Relaxed structures from a DFT study of Zn on Hf's site near the interface of amorphous HfO2 on amorphous InGa3Zn2O8

They can include metastable forms and reference structures, such as a clean host or a free molecule. Learned potentials proposed many of the starting structures, and made any amorphous part.

A periodic cell (Ga30Hf39In10O160Zn21), relaxed in r2SCAN:
260
Lattice="11 0 0 0 11 0 0 0 25.96" pbc="T T T"
Ga 0.827 4.843 0.208
O 0.61 1.326 0.373
Ga 1.806 9.336 0.551
O 4.504 5.736 0.704
O 4.269 10.979 0.665
O 0.563 8 0.781
O 3.455 8.445 0.903
Zn 4.752 1.877 1.007
O 10.237 5.819 0.958
In 9.72 2.425 1.103
O 7.655 9.96 1.321
Zn 7.256 0.848 1.717
O 1.816 5.498 1.683
O 7.166 5.857 1.703
Zn 7.068 7.965 1.801
In 9.757 9.828 1.832
O 1.012 10.345 1.924
Ga 1.386 1.279 2.128
O 6.214 2.595 2.149
Zn 5.736 4.55 2.126
Ga 4.493 9.758 2.096
O 3.14 2.016 2.18
Ga 0.493 6.768 2.27
O 9.042 7.795 2.303
O 0.574 3.025 2.381
O 9.32 0.854 2.485
Ga 8.883 5.582 2.518
In 3.458 6.761 2.456
O 8.87 3.702 2.556
Zn 2.622 3.832 2.696
O 5.223 8.065 2.862
O 5.75 0.041 2.996
O 1.695 7.848 3.151
O 4.235 4.9 3.357
O 3.32 10.152 3.462
Zn 7.566 2.808 3.649
O 10.575 5.787 3.559
Zn 4.035 0.989 3.709
Ga 1.483 9.649 3.733
Ga 0.168 4.063 3.894
O 10.31 9.633 3.979
O 1.169 0.742 4.056
O 8.147 6.059 4.25
In 10.088 0.787 4.521
In 9.077 7.933 4.478
Ga 6.743 10.63 4.47
O 1.903 4.273 4.552
Ga 5.454 7.861 4.72
O 7.113 8.865 4.665
O 8.014 0.967 4.931
O 3.47 6.896 4.867
O 10.24 2.958 5.032
O 6.567 3.567 5.054
Ga 3.472 5.048 5.16
O 3.681 1.939 5.276
Ga 7.218 5.177 5.525
O 1.641 9.319 5.597
O 5.892 6.413 5.723
O 5.885 0.2 5.992
In 1.916 1.176 6.032
Ga 2.777 8.02 6.139
Zn 5.063 2.881 6.164
O 4.596 8.666 6.347
O 9.78 7.868 6.429
O 10.832 0.295 6.549
Zn 0.041 9.287 6.704
Ga 7.469 1.063 6.78
Ga 10.476 3.381 6.807
O 4.073 4.509 6.826
Ga 4.768 10.34 7.142
O 7.987 5.163 7.218
O 1.078 2.61 7.308
O 10.574 5.129 7.29
Zn 5.706 7.196 7.437
O 3.06 10.979 7.416
O 6.332 2.307 7.541
O 9.119 2.28 7.55
Ga 9.143 6.603 7.609
O 2.064 7.437 7.728
O 8.348 10.717 7.778
Ga 9.957 0.606 8.213
O 7.46 7.623 8.2
Zn 0.951 5.883 8.288
In 7.73 3.589 8.626
O 5.819 10.372 8.631
O 0.419 9.808 8.667
Ga 4.219 4.65 8.761
O 4.573 6.634 8.887
Ga 7.487 9.374 8.865
Ga 2.227 10.311 8.929
Zn 1.792 2.631 9.019
O 3.789 2.851 9.133
Zn 5.481 1.538 9.157
O 10.232 6.898 9.198
O 6.041 4.598 9.509
Ga 2.891 7.372 9.476
O 2.39 5.451 9.592
O 3.502 9.162 9.598
O 1.983 0.762 9.985
O 9.954 0.982 10.041
O 7.241 1.979 10.011
Ga 10.752 8.683 10.034
O 8.974 9.307 10.143
In 6.307 6.574 10.267
O 8.916 4.137 10.37
O 6.459 8.784 10.482
Ga 9.571 5.852 10.648
O 1.374 7.833 10.615
O 1.124 3.129 10.74
Ga 4.926 9.888 10.669
O 4.882 0.718 10.769
Ga 8.343 0.874 10.999
Zn 0.533 0.442 11.172
In 3.351 1.992 11.218
O 8.166 6.834 11.181
Zn 7.182 3.389 11.429
Ga 1.851 4.781 11.402
O 3.548 4.02 11.673
O 10.995 5.331 11.666
Ga 7.972 8.761 11.707
O 4.947 6.739 11.837
O 0.118 9.603 11.867
In 10.254 3.133 11.969
O 7.751 10.633 12.215
O 4.632 9.455 12.412
O 8.323 2.083 12.466
Ga 1.17 8.038 12.516
Ga 4.7 5.09 12.557
O 6.331 4.332 12.714
O 10.94 1.283 12.823
O 2.124 6.305 12.838
O 2.784 0.923 12.914
Zn 5.675 8.033 13.195
O 1.282 3.716 13.302
O 10.603 7.414 13.399
O 7.593 8.191 13.409
Zn 10.331 10.374 13.464
Zn 3.481 10.214 13.627
O 9.707 4.197 13.758
Hf 0.251 5.521 13.84
Hf 7.403 0.84 14.065
Hf 1.53 1.939 14.076
O 2.165 8.606 14.065
O 4.386 5.235 14.39
Zn 8.863 7.334 14.543
O 5.756 2.087 14.628
Zn 5.991 4.007 14.625
Hf 3.235 6.822 14.718
O 8.9 10.651 14.752
O 4.91 7.989 14.981
O 0.525 10.771 15.052
O 6.1 10.667 15.248
O 8.476 2.104 15.318
O 1.647 5.638 15.36
O 2.967 2.432 15.495
O 7.336 5.055 15.51
O 3.336 10.617 15.523
O 10.045 5.961 15.578
O 0.357 2.201 15.731
Hf 9.085 4.052 15.726
Hf 4.621 1.103 16.002
Hf 9.937 0.828 16.095
Hf 1.633 9.458 16.097
O 7.824 7.702 16.259
Hf 6.109 8.935 16.418
O 2.693 7.637 16.616
O 10.975 8.133 16.679
O 10.942 4.133 17.03
Hf 0.661 6.217 17.037
Hf 1.79 3.016 17.12
Hf 7.022 5.899 17.405
O 10.133 10.409 17.528
O 5.938 1.265 17.569
O 8.461 4.386 17.643
O 5.389 4.453 17.625
O 5.437 7.282 17.565
Hf 9.168 8.534 17.733
O 7.515 9.763 17.808
O 9.483 1.852 17.881
O 3.5 1.966 17.891
O 2.186 10.089 17.872
O 2.141 4.855 18.015
O 4.954 9.745 17.98
Hf 3.669 8.084 18.441
O 1.033 1.77 18.523
O 8.266 6.913 18.683
Hf 9.992 3.677 18.846
Hf 5.256 2.746 18.86
O 10.729 5.801 18.885
O 6.032 4.787 18.96
O 1.636 7.55 19.006
Hf 6.398 10.906 19.18
Hf 2.65 0.518 19.278
Hf 10.058 0.452 19.259
O 10.122 8.487 19.533
O 3.79 6.446 19.726
O 6.923 2.088 19.833
Hf 1.716 5.649 19.895
O 4.612 0.938 19.972
O 3.23 9.441 20.109
O 8.344 10.788 20.096
O 8.768 4.538 20.196
O 0.778 10.825 20.18
O 0.664 3.925 20.292
Hf 9.425 6.5 20.41
O 9.811 2.11 20.482
O 4.316 3.495 20.492
Hf 0.949 8.799 20.52
O 6.122 9.76 20.922
O 2.365 1.697 21.101
Hf 7.642 3.236 21.314
Hf 4.577 5.384 21.317
O 0.353 6.826 21.272
O 8.045 7.699 21.309
Hf 0.536 2.334 21.52
O 6.571 4.935 21.775
O 2.539 5.551 21.773
Hf 8.092 9.638 21.803
Hf 4.337 9.088 21.861
O 10.249 9.512 21.925
Hf 4.184 2.041 22.039
O 5.25 7.217 22.047
O 2.257 8.442 22.168
O 9.063 5.649 22.422
O 6.202 2.182 22.533
O 4.205 10.996 22.526
Hf 7.212 6.666 22.905
O 8.678 2.805 22.992
O 4.18 3.998 22.956
O 0.431 3.493 23.13
Hf 1.568 6.777 23.093
O 0.418 0.939 23.218
O 7.207 8.683 23.49
O 8.643 10.761 23.5
Hf 10.633 10.168 23.744
Hf 9.602 4.412 23.909
O 3.133 1.726 24.028
O 0.249 8.203 23.954
O 4.268 8.949 24.017
Hf 7.081 2.196 24.432
O 5.78 5.951 24.423
O 3.076 6.374 24.391
O 0.274 5.795 24.529
Hf 3.893 10.874 24.572
O 6.049 0.302 24.692
Hf 1.226 2.191 24.659
O 8.48 6.513 24.688
Hf 4.103 4.482 24.86
O 1.904 10.276 24.95
O 7.978 3.93 25.088
Hf 7.469 9.946 25.153
Hf 4.623 7.461 25.327
O 5.383 2.989 25.42
Hf 10.148 7.366 25.417
O 10.637 3.492 25.532
O 2.289 3.821 25.495
O 9.578 9.417 25.53
Zn 7.155 5.507 25.802
O 8.196 1.269 25.895
O 6.296 8.349 25.956

A periodic cell (Ga30Hf39In10O160Zn21), relaxed in r2SCAN:
260
Lattice="11 0 0 0 11 0 0 0 25.96" pbc="T T T"
O 6.267 8.41 0.029
Ga 0.861 4.843 0.204
O 0.618 1.326 0.38
Ga 1.81 9.351 0.56
O 4.27 10.982 0.667
O 4.508 5.741 0.752
O 0.517 8.062 0.839
O 3.441 8.452 0.925
Zn 4.768 1.883 0.98
O 10.273 5.829 0.958
In 9.728 2.433 1.088
O 7.704 9.96 1.335
Zn 7.281 0.852 1.712
O 1.83 5.509 1.69
O 7.178 5.859 1.709
Zn 7.083 7.966 1.79
In 9.798 9.809 1.826
O 1.052 10.367 1.943
Ga 1.408 1.294 2.125
O 6.223 2.611 2.136
Zn 5.715 4.566 2.089
Ga 4.503 9.763 2.093
O 3.162 2.025 2.174
Ga 0.511 6.777 2.28
O 9.04 7.782 2.325
O 0.601 3.038 2.378
O 9.352 0.857 2.467
Ga 8.899 5.605 2.517
In 3.47 6.757 2.481
O 8.903 3.718 2.555
Zn 2.639 3.836 2.707
O 5.234 8.071 2.866
O 5.773 0.051 2.973
O 1.714 7.855 3.169
O 4.247 4.885 3.386
O 3.358 10.158 3.489
Zn 7.563 2.846 3.618
O 10.591 5.799 3.568
Zn 4.062 1.006 3.695
Ga 1.518 9.663 3.738
Ga 0.177 4.073 3.881
O 10.324 9.638 3.984
O 1.192 0.756 4.061
O 8.165 6.065 4.257
Ga 6.761 10.639 4.447
In 10.103 0.798 4.496
In 9.079 7.945 4.481
O 1.906 4.266 4.578
Ga 5.466 7.877 4.716
O 7.119 8.877 4.684
O 8.03 0.97 4.912
O 3.475 6.881 4.875
O 10.268 2.961 5.028
O 6.605 3.562 5.072
Ga 3.48 5.035 5.178
O 3.695 1.978 5.252
Ga 7.219 5.193 5.513
O 1.649 9.316 5.601
O 5.894 6.425 5.719
O 5.883 0.22 5.956
In 1.928 1.234 6.015
Ga 2.774 8.009 6.125
Zn 5.079 2.894 6.152
O 4.592 8.67 6.346
O 9.762 7.889 6.442
O 10.855 0.317 6.53
Ga 7.474 1.079 6.746
Zn 0.034 9.306 6.671
Ga 10.491 3.391 6.796
O 4.1 4.519 6.857
Ga 4.761 10.363 7.102
O 7.971 5.199 7.216
O 1.089 2.635 7.336
O 10.566 5.134 7.302
O 3.064 0.022 7.394
Zn 5.672 7.205 7.427
O 6.33 2.308 7.53
O 9.127 2.291 7.521
Ga 9.154 6.609 7.614
O 2.082 7.396 7.712
O 8.356 10.742 7.75
Ga 9.979 0.619 8.179
O 7.43 7.625 8.224
Zn 0.96 5.869 8.287
In 7.738 3.6 8.566
O 0.43 9.799 8.633
O 5.817 10.396 8.591
Ga 4.244 4.644 8.796
Ga 7.471 9.407 8.827
O 4.593 6.623 8.924
Ga 2.224 10.328 8.89
Zn 1.787 2.618 9.051
Zn 5.512 1.498 9.155
O 3.808 2.85 9.163
O 10.251 6.913 9.197
Ga 2.882 7.383 9.454
O 3.507 9.166 9.534
O 6.08 4.577 9.597
O 2.405 5.455 9.614
O 1.992 0.748 9.987
O 10.046 1.001 10
O 7.267 1.991 9.956
Ga 10.741 8.704 10.008
O 8.958 9.348 10.077
In 6.39 6.612 10.202
O 8.908 4.195 10.3
O 6.444 8.813 10.478
O 1.376 7.855 10.609
Ga 9.613 5.864 10.658
Ga 4.888 9.872 10.672
O 4.912 0.696 10.791
O 1.232 3.122 10.817
Ga 8.421 0.921 10.896
Zn 0.586 0.415 11.234
In 3.381 2.002 11.206
O 8.222 6.875 11.181
Zn 7.296 3.5 11.312
Ga 1.919 4.822 11.423
O 3.61 4.019 11.74
O 0.012 5.266 11.678
Ga 7.984 8.829 11.659
O 0.026 9.579 11.845
O 5.257 6.554 11.942
In 10.382 3.106 12.074
O 7.809 10.728 12.14
O 8.44 2.182 12.332
O 4.48 9.288 12.354
Ga 1.116 8.037 12.5
Ga 4.773 4.999 12.69
O 2.113 6.286 12.813
O 2.8 0.909 12.853
O 0.005 1.221 12.916
O 6.371 4.017 12.901
Zn 5.715 8.024 13.178
O 1.262 3.65 13.441
O 10.572 7.368 13.373
O 7.609 8.297 13.358
Zn 10.145 10.39 13.425
Zn 3.456 10.191 13.598
O 6.009 2.873 13.789
O 9.646 4.224 13.777
Hf 7.402 1.087 13.896
Hf 0.216 5.485 13.868
O 2.074 8.575 14.053
Hf 1.676 1.876 14.17
O 4.32 5.284 14.426
Zn 8.939 7.523 14.526
Hf 3.146 6.883 14.713
O 8.654 10.78 14.699
O 5.745 0.481 14.91
O 4.869 8.056 14.939
O 0.128 10.451 15.111
O 8.446 2.225 15.289
Zn 5.496 4.062 15.371
O 1.612 5.668 15.353
O 2.889 10.735 15.368
O 3.093 2.432 15.593
O 10.007 5.971 15.591
Hf 8.877 4.213 15.734
O 7.16 5.185 15.728
O 0.517 1.879 15.845
Hf 9.801 0.815 16.08
O 7.964 8.016 16.121
Hf 1.436 9.405 16.145
Hf 4.367 0.744 16.34
Hf 6.072 8.688 16.479
O 2.616 7.646 16.607
O 10.894 8.062 16.828
O 10.895 4.041 16.965
Hf 0.578 6.145 17.049
Hf 1.766 2.938 17.188
O 5.335 3.984 17.247
O 4.611 9.813 17.369
O 9.868 10.382 17.545
O 5.44 7.226 17.62
O 5.867 1.155 17.698
O 8.396 4.251 17.735
Hf 6.776 5.508 17.849
Hf 9.019 8.492 17.806
O 9.458 1.828 17.875
O 2.017 10.133 17.892
O 3.389 1.837 18.014
O 2.092 4.802 18.011
O 7.24 9.612 18.028
Hf 3.552 8.1 18.431
O 0.932 1.795 18.667
O 8.167 6.813 18.691
Hf 5.212 2.812 18.87
Hf 10.027 3.623 18.859
O 10.713 5.741 18.894
O 1.623 7.548 19.059
Hf 10.1 0.464 19.238
Hf 6.484 0.047 19.353
Hf 2.627 0.464 19.407
O 6.104 4.685 19.576
O 3.806 6.429 19.63
O 10.057 8.401 19.599
O 6.924 2.086 19.829
Hf 1.75 5.619 19.916
O 3.405 9.456 20.014
O 4.617 0.929 20.062
O 0.753 10.746 20.226
O 8.404 10.814 20.162
O 0.695 3.919 20.348
O 8.84 4.505 20.256
Hf 9.41 6.468 20.446
O 9.814 2.093 20.474
O 4.098 3.446 20.47
Hf 0.83 8.741 20.572
O 6.162 9.791 20.997
O 2.317 1.588 21.172
Hf 4.713 5.322 21.193
Hf 7.574 3.306 21.294
O 0.354 6.756 21.303
O 8.03 7.679 21.34
Hf 0.512 2.318 21.533
O 2.639 5.604 21.742
Hf 8.112 9.621 21.848
Hf 4.374 9.049 21.867
Hf 4.17 2.018 22.036
O 5.276 7.19 22.012
O 10.259 9.437 21.987
O 6.594 4.909 22.065
O 2.282 8.434 22.093
O 6.187 2.147 22.512
O 9.093 5.695 22.475
O 4.186 10.958 22.536
O 8.662 2.83 22.947
O 4.207 3.986 22.927
Hf 7.223 6.677 22.968
O 0.444 3.484 23.142
Hf 1.631 6.764 23.082
O 0.406 0.94 23.247
O 7.199 8.71 23.523
O 8.672 10.767 23.516
Hf 10.67 10.157 23.785
Hf 9.632 4.384 23.888
O 3.153 1.714 24.042
O 0.349 8.207 23.99
O 4.261 8.915 24.02
Hf 7.088 2.2 24.401
O 3.092 6.364 24.419
O 0.307 5.789 24.517
O 5.783 5.974 24.49
Hf 3.907 10.854 24.565
O 6.054 0.309 24.69
Hf 1.25 2.185 24.668
O 8.478 6.565 24.746
Hf 4.128 4.487 24.81
O 1.901 10.286 24.956
O 8.023 3.914 25.093
Hf 7.491 9.972 25.169
O 5.413 3.005 25.406
Hf 10.193 7.35 25.405
Hf 4.625 7.461 25.374
O 10.664 3.497 25.537
O 2.319 3.822 25.489
O 9.604 9.412 25.522
Zn 7.192 5.475 25.815
O 8.195 1.265 25.883

A periodic cell (Ga30Hf39In10O160Zn21, charge -1, net moment 1 μB), relaxed in r2SCAN:
260
Lattice="11 0 0 0 11 0 0 0 25.96" pbc="T T T"
O 6.285 8.35 0.008
Ga 0.856 4.832 0.187
O 0.626 1.324 0.379
Ga 1.809 9.338 0.551
O 4.518 5.73 0.726
O 4.277 10.975 0.662
O 0.527 8.037 0.813
O 3.45 8.441 0.907
Zn 4.759 1.878 0.983
O 10.261 5.817 0.952
In 9.732 2.424 1.098
O 7.675 9.951 1.317
Zn 7.269 0.842 1.706
O 1.828 5.497 1.67
O 7.176 5.85 1.703
Zn 7.071 7.957 1.797
In 9.775 9.805 1.822
O 1.038 10.352 1.934
Ga 1.401 1.281 2.13
O 6.211 2.607 2.137
Zn 5.709 4.561 2.079
Ga 4.5 9.761 2.093
O 3.154 2.018 2.18
Ga 0.505 6.762 2.264
O 9.03 7.78 2.326
O 0.586 3.023 2.385
O 9.336 0.844 2.473
Ga 8.89 5.591 2.523
In 3.468 6.759 2.458
O 8.886 3.705 2.557
Zn 2.63 3.834 2.698
O 5.229 8.069 2.868
O 5.765 0.048 2.989
O 1.707 7.842 3.152
O 4.238 4.9 3.371
O 3.337 10.155 3.472
Zn 7.545 2.839 3.629
O 10.585 5.787 3.557
Zn 4.047 0.997 3.71
Ga 1.498 9.648 3.734
Ga 0.168 4.062 3.891
O 10.317 9.631 3.974
O 1.177 0.748 4.063
O 8.161 6.051 4.269
In 10.09 0.788 4.509
In 9.073 7.939 4.487
Ga 6.748 10.64 4.471
O 1.903 4.277 4.556
Ga 5.451 7.87 4.728
O 7.11 8.875 4.681
O 8.018 0.975 4.928
O 3.476 6.904 4.879
O 10.25 2.96 5.039
O 6.581 3.563 5.076
Ga 3.469 5.054 5.165
O 3.679 1.96 5.271
Ga 7.219 5.182 5.541
O 1.641 9.318 5.596
O 5.895 6.422 5.731
O 5.875 0.228 5.979
In 1.91 1.21 6.033
Ga 2.779 8.025 6.149
Zn 5.058 2.897 6.174
O 9.786 7.877 6.433
O 4.594 8.683 6.353
O 10.83 0.307 6.544
Zn 0.046 9.298 6.708
Ga 7.462 1.098 6.772
Ga 10.462 3.398 6.813
O 4.065 4.524 6.837
Ga 4.763 10.366 7.136
O 7.979 5.176 7.24
O 1.06 2.622 7.329
O 10.57 5.144 7.298
O 3.052 0.003 7.411
Zn 5.704 7.209 7.446
O 6.321 2.325 7.556
O 9.099 2.303 7.551
Ga 9.133 6.624 7.62
O 2.054 7.443 7.731
O 8.337 10.742 7.762
Ga 9.947 0.624 8.198
O 7.462 7.654 8.176
Zn 0.939 5.893 8.312
O 5.815 10.403 8.621
In 7.712 3.612 8.661
O 0.418 9.82 8.665
Ga 4.203 4.676 8.778
Ga 7.473 9.399 8.849
O 4.56 6.665 8.894
Ga 2.22 10.345 8.932
Zn 1.776 2.664 9.042
Zn 5.46 1.571 9.171
O 3.773 2.882 9.153
O 10.228 6.913 9.206
O 6.018 4.63 9.524
Ga 2.874 7.398 9.481
O 2.387 5.474 9.614
O 3.489 9.187 9.596
O 1.96 0.792 9.986
O 9.94 1 10.02
Ga 10.741 8.704 10.037
O 7.198 2.04 10.053
O 8.959 9.33 10.121
In 6.279 6.594 10.291
O 8.902 4.159 10.392
O 6.431 8.796 10.462
O 1.365 7.852 10.622
Ga 9.56 5.87 10.662
Ga 4.907 9.907 10.681
O 4.834 0.731 10.755
O 1.141 3.165 10.774
Ga 8.335 0.921 10.982
Zn 0.512 0.462 11.17
In 3.329 2.023 11.249
O 8.152 6.862 11.16
Ga 1.859 4.822 11.447
Zn 7.194 3.439 11.522
O 3.555 4.044 11.726
O 10.976 5.352 11.691
Ga 7.95 8.798 11.679
O 4.951 6.73 11.884
O 0.089 9.613 11.854
In 10.264 3.167 12.024
O 7.696 10.673 12.166
O 4.616 9.465 12.419
O 8.36 2.103 12.458
Ga 1.157 8.058 12.526
Ga 4.741 5.079 12.626
O 10.929 1.288 12.82
O 2.094 6.32 12.847
O 2.76 0.936 12.924
O 6.37 4.349 12.86
Zn 5.676 8.054 13.217
O 1.213 3.715 13.347
O 10.593 7.447 13.427
O 7.589 8.232 13.373
Zn 10.319 10.386 13.463
Zn 3.513 10.253 13.666
O 9.64 4.247 13.789
Hf 0.208 5.54 13.877
Hf 7.371 0.854 14.023
Hf 1.502 1.922 14.113
O 2.161 8.642 14.057
O 5.69 2.011 14.378
O 4.338 5.255 14.432
Zn 8.881 7.456 14.558
Hf 3.22 6.862 14.725
O 8.883 10.675 14.725
Zn 5.872 3.981 14.818
O 4.89 8.04 14.99
O 0.494 10.779 15.04
O 8.418 2.147 15.315
O 6.116 10.69 15.284
O 1.616 5.691 15.367
O 2.912 2.495 15.504
O 3.302 10.72 15.538
O 10.005 5.989 15.615
O 7.218 5.13 15.687
O 0.347 2.157 15.78
Hf 8.958 4.14 15.753
Hf 4.64 1.242 15.948
Hf 9.871 0.853 16.093
Hf 1.63 9.498 16.092
O 7.886 7.888 16.2
Hf 6.132 8.954 16.431
O 2.688 7.675 16.606
O 5.368 3.255 16.75
O 10.983 8.152 16.689
O 10.913 4.138 17.025
Hf 0.64 6.235 17.055
Hf 1.751 2.996 17.151
O 5.422 7.24 17.538
O 10.104 10.415 17.518
O 5.889 1.171 17.574
O 8.422 4.319 17.717
Hf 6.899 5.777 17.683
Hf 9.148 8.544 17.725
O 9.425 1.84 17.886
O 7.507 9.767 17.895
O 2.164 10.084 17.889
O 3.389 1.918 17.957
O 2.145 4.839 18.013
O 4.974 9.708 18.043
Hf 3.653 8.11 18.424
O 0.927 1.788 18.6
O 8.232 6.897 18.678
Hf 5.205 2.798 18.799
Hf 10.002 3.659 18.847
O 10.722 5.783 18.895
O 1.617 7.534 18.996
O 5.884 4.765 19.091
Hf 10.041 0.457 19.247
Hf 6.387 10.911 19.248
Hf 2.627 0.506 19.307
O 10.109 8.454 19.548
O 3.795 6.493 19.678
O 6.879 2.088 19.779
Hf 1.737 5.637 19.9
O 4.602 0.935 19.995
O 3.209 9.437 20.12
O 8.794 4.536 20.226
O 0.737 10.799 20.189
O 8.342 10.814 20.158
O 0.675 3.926 20.326
O 4.174 3.446 20.449
Hf 9.443 6.492 20.427
O 9.772 2.116 20.49
Hf 0.942 8.782 20.515
O 6.124 9.739 20.951
O 2.336 1.628 21.14
Hf 4.701 5.328 21.117
Hf 7.655 3.191 21.269
O 0.375 6.795 21.276
O 8.034 7.674 21.308
Hf 0.521 2.314 21.509
O 2.633 5.577 21.731
O 6.62 4.888 21.827
Hf 8.1 9.613 21.815
Hf 4.335 9.037 21.861
O 10.251 9.459 21.948
Hf 4.191 2.009 21.996
O 5.272 7.168 22.009
O 2.262 8.426 22.167
O 9.102 5.674 22.449
O 6.22 2.132 22.5
O 4.204 10.956 22.521
O 4.233 3.968 22.897
Hf 7.208 6.641 22.906
O 8.689 2.788 22.972
O 0.449 3.471 23.126
Hf 1.611 6.743 23.066
O 0.406 0.924 23.227
O 7.196 8.667 23.494
O 8.651 10.743 23.505
Hf 10.649 10.142 23.748
Hf 9.625 4.383 23.885
O 3.152 1.707 24.024
O 0.305 8.188 23.97
O 4.269 8.914 24.017
Hf 7.094 2.183 24.404
O 5.785 5.937 24.438
O 3.089 6.345 24.401
O 0.296 5.776 24.514
Hf 3.91 10.853 24.555
O 6.061 0.288 24.687
Hf 1.247 2.168 24.652
O 8.476 6.538 24.707
Hf 4.127 4.461 24.774
O 1.912 10.277 24.951
O 7.993 3.925 25.059
Hf 7.477 9.925 25.146
Hf 4.625 7.435 25.343
O 5.403 2.981 25.398
Hf 10.173 7.342 25.397
O 10.653 3.484 25.528
O 2.313 3.81 25.466
O 9.586 9.399 25.518
Zn 7.181 5.492 25.802
O 8.2 1.279 25.894
